## Cu6 Pd1 Si1 Sr2 (R3̄m)
r²SCAN results
interband part of Im ε(ω) at a photon energy of 3 eV: 6.7
interband part of Im ε(ω) at a photon energy of 5 eV: 4.5

## Ge1 Ni1 Pd1 (P6̄2m)
r²SCAN results
interband part of Im ε(ω) at a photon energy of 0.5 eV: 34
interband part of Im ε(ω) at a photon energy of 0.75 eV: 24
interband part of Im ε(ω) at a photon energy of 1 eV: 30
interband part of Im ε(ω) at a photon energy of 1.25 eV: 38
interband part of Im ε(ω) at a photon energy of 1.5 eV: 31
interband part of Im ε(ω) at a photon energy of 2 eV: 19